Calculated properties

According to r²SCAN, V_O defect in the interface region of a-SiO2 on a-InGaZnO4 (layer: amorphous InGaZnO4, distance from interface 1: 3.3 Å, bonded atoms: 1 Ga + 1 In + 2 Zn) (remark: one site in one model; a metastable level in HSE06; the glass itself may hold the carrier; includes a wider rearrangement of the stack; the same calculation in HSE06 missed its lab check) has a thermodynamic charge-state transition energy (+1/0) measured from the valence band top of amorphous InGaZnO4 of 1.15 eV.
According to r²SCAN, substitutional nitrogen (N_O) with additional hydrogen near the a-Al2O3/a-InGaZnO4 heterointerface (at a depth of 2.5 Å in amorphous InGaZnO4 from interface 1) (remark: one site in one model; a metastable level in HSE06; the glass itself may hold the carrier; the passivant doesn't stay bonded at the defect; includes a wider rearrangement of the stack; its depth differs with its charge; the same calculation in HSE06 missed its lab check) has a thermodynamic charge-state transition energy (+4/+3) measured from the valence band top of amorphous InGaZnO4 of 1.14 eV.
According to HSE, an O vacancy near the interface of amorphous HfO2 on amorphous InGaZnO4 (6.3 Å into the amorphous InGaZnO4 from interface 1, at a site bonded to 2 Ga + 1 In) (remark: one site in one model; the glass itself may hold the carrier; a nearby site is lower; a lower state of another sort isn't counted; includes a wider rearrangement of the stack; not converged with the cell's size; a lower structure may be missing; this method missed its lab check) has a thermodynamic charge-state transition energy (+2/0) measured from the valence band top of amorphous InGaZnO4 of 2.40 eV, a trap level (+2/0) below E_C of a-InGaZnO4 of 0.22 eV, a thermodynamic charge-state transition energy (+2/0) measured from the valence band top of amorphous HfO2 of 2.17 eV and a trap level (+2/0) below E_C of a-HfO2 of 3.39 eV.